{"formula": "ScHf3C4", "sg": "Pm-3m", "xc": "PBEsol", "bulk modulus K [GPa]": 229}
{"formula": "CuZn2Ta2N5", "sg": "Cmc21", "xc": "the study of doping limits (r²SCAN, against HSE06's band edges)", "EF − EV at the p-type doping limit [eV]": 1.73, "n-type dopability limit below the conduction-band minimum (CBM) [eV]": 1.07, "doping limit (lesser of n-type and p-type) [eV]": 1.07}
{"formula": "LiSrLaTeO6", "sg": "#7", "xc": "r2SCAN", "magnetization M [Bohr magnetons per atom]": 0.00}
{"formula": "Na7BiS2", "sg": "I41md", "xc": "HSE06 with spin-orbit coupling", "calculated electronic band gap [eV]": 0.94}
{"formula": "Ra4BaO5", "sg": "#166", "xc": "r²SCAN+rVV10", "calculated electronic band gap [eV]": 2.78}
{"formula": "Li6Cu4Zn4BeSi5S20", "sg": "I-4", "xc": "r2SCAN", "mean atomic volume [Å^3/atom]": 18.3}
{"formula": "MgZn2Cl6", "sg": "I212121", "xc": "HSE06", "calculated electronic band gap [eV]": 5.87}
{"formula": "In3TaS4", "sg": "I-43m", "xc": "HSE06", "magnetization M [Bohr magnetons per atom]": 0.00}